Formula	System	Method	Remark	Mean Z* of Be [e]	Mean Z* of Zr [e]	Mean Z* of O [e]
Be-doped, O-deficient tetragonal ZrO2 (P42/nmc) with Be on 3.12% of cation sites and compensating vacancies on 1.56% of O sites	in-plane lattice fixed to the polar phase's (111) plane at +2% biaxial strain, most stable orientation of this phase, one Zr31BeO63 special quasirandom structure	r2SCAN+rVV10	the tetragonal cell is distorted, and is tetragonal only on average	2.05	5.34	-2.66